Calculated properties

LDA on r2SCAN+rVV10 geometries predicts that a short-circuited metal-insulator-metal stack (metal: Mo(110), insulator: wurtzite Al0.67Sc0.33N(0001)) (8 cation planes thick, ordered alloy with zigzag chains of the rarer cation, bcc Mo strained to fit the film, abrupt single-domain model, with Al in place of the metal of the electrode's first plane at its top interface) (remark: not checked against measurements; an electrode reconstructed) has a difference between the polarities in the two interfaces' mean electron barrier (polarized up minus down) of 0.09 eV and an energy difference between the polarities (polarized up minus down) of -0.04 J/m².